Calculated properties

r2SCAN + Landauer transport predicts that Al at the Σ3 (112)[1-10] symmetric tilt grain boundary (coherent twin) in bcc W (substitutional at W site, 8.13 solute atoms/nm²) (remark: this method missed its lab check on pure metals' clean boundaries; may not be converged) has a ΔγGB (specific resistance change from the clean GB) of 0.799 fΩ m², an area-normalized resistance of 1.79 fΩ m², a 1 − T̄ (T̄ = mean electron transmission probability) of 60.1 % and a conductance per area from the Landauer formula of 0.3347 ×10¹⁵ S/m².

LAK + Landauer transport gives Mg at the Σ9 (221)[1-10] symmetric tilt grain boundary in fcc Ir (substituting for Ir, 2.25 solute atoms per nm²) (remark: the same calculation in r2SCAN missed its lab check on pure metals' clean boundaries; may not be converged) a ΔγGB (specific resistance change from the clean GB) of 0.176 fΩ m², an area-normalized resistance of 0.851 fΩ m², a 1 − T̄ (T̄ = mean electron transmission probability) of 62.1 % and a conductance per area from the Landauer formula of 0.7301 ×10¹⁵ S/m².

PBEsol + Landauer transport gives asymmetric coincidence-site-lattice GB in bcc Mo, Σ = 75, 52.2°, (3 -4 0)/(2 -11 10), with N interstitial (site ranked 133 of 147 by stability with a machine-learned interatomic potential (1 = most stable), 0.67 solute atoms/nm²) (remark: the same calculation in r2SCAN missed its lab check on pure metals' clean boundaries) a ΔγGB (specific resistance change from the clean GB) of 0.011 fΩ m², an area-normalized resistance of 0.917 fΩ m², an average reflection probability R for electrons incident from the (3 -4 0) grain of 53.1 %, an average reflection probability R for electrons incident from the (2 -11 10) grain of 52.4 % and a conductance per area from the Landauer formula of 0.5748 ×10¹⁵ S/m².

PBEsol + Landauer transport predicts that substitutional Cu on the Ni site at the Σ7(321)[-111] symmetric tilt grain boundary in CsCl-type NiAl (with 1.09 solute atoms per square nanometre) (remark: the same calculation in r2SCAN missed its lab check on pure metals' clean boundaries; may not be converged) has a ΔγGB (specific resistance change from the clean GB) of 0.016 fΩ m², an area-normalized resistance of 0.725 fΩ m², a 1 − T̄ (T̄ = mean electron transmission probability) of 43.2 % and a conductance per area from the Landauer formula of 0.5955 ×10¹⁵ S/m².

PBEsol + Landauer transport gives Sn_Al at the (211) twin boundary in θ-CuAl2 (with 1.36 solute atoms per square nanometre) (remark: the same calculation in r2SCAN missed its lab check on pure metals' clean boundaries; may include another fault beside the boundary; may not be converged) a ΔγGB (specific resistance change from the clean GB) of 0.005 fΩ m², an area-normalized resistance of 0.872 fΩ m², a 1 − T̄ (T̄ = mean electron transmission probability) of 46.2 % and a conductance per area from the Landauer formula of 0.5303 ×10¹⁵ S/m².